Simulation summary

Compound  Space group  Case  Theory  Remark  Result
β-Si3N4  P63/m  O on N's site next to a vacancy of N, on the N site with 3 Si neighbours at a mean 1.73 Å and the N site with 3 Si neighbours at a mean 1.74 Å, net spin 0 μB at charge 0 and 1 μB at charge -1, in a metastable form at charge 0  r2SCAN  such energies were too low in their lab check  Eem^vert (e⁻ capture, initial q = 0) 1.16 eV; vertical electron photoionization energy of the defect in charge state -1 3.32 eV; vertical transition energy for radiative hole capture, initial charge state -1 1.67 eV; vertical excitation energy from the VBM to the defect level, initial charge state 0 3.82 eV
OH adsorbed on Al/Ru-terminated RuAl(110)  -  -  RPBE//rev-vdW-DF2  the same calculation in rev-vdW-DF2 missed its lab check  formation energy relative to H2O(g) and H2(g) -0.28 eV
short-circuited W(110)/HfO2(001)/W(110) capacitor with a polar Pca2_1 film  -  8 cation planes thick, bcc W strained to fit the film, abrupt single-domain model, polarization counted from cubic fluorite, with 1/2 H added for each outermost cation at its top interface, at the top electrode  LDA on r²SCAN+rVV10 geometries  the same calculation in r2SCAN+rVV10 missed its lab check; includes any change in the interface's bonding  electron barrier change ΔΦn upon polarization switching (away from the electrode minus toward it) -0.16 eV
structurally amorphous Ni45Al30N25  -  melt-quenched, aligned starting moments  r²SCAN on PBEsol geometries  its elements have begun to separate, so it may depend on the cell's size; this functional tends to overestimate metals' moments; a learned potential made the glass  mean magnitude of the local magnetic moments 0.06 μB; maximum local moment size 0.88 μB